Computed values

| Crystal | System | Theory | Remark | ¹⁷O quadrupole coupling constant (C_Q) [MHz] | Asymmetry ηQ of the quadrupole coupling tensor |
|---|---|---|---|---|---|
| In2O3 in the amorphous state | O atom (bonded to 4 In; 3.88 Å from the defect) at an O vacancy holding two H (charge 0; as two H on metals; the missing O was bonded to 4 In; nearest metals In at 2.1 Å, In at 2.4 Å, In at 2.7 Å, In at 2.8 Å and In at 3.5 Å) | r2SCAN | such values missed their lab check; a learned potential made the glass; includes a lasting rearrangement of the glass | -2.05 | 0.41 |
| amorphous InGaO_x (In/Ga = 1/5) | O atom (bonded to 1 In and 2 Ga at 1.85 to 2.16 Å), quenched sample no. 2, free of defects | r2SCAN | such values missed their lab check; a learned potential made the glass | 5.65 | 0.52 |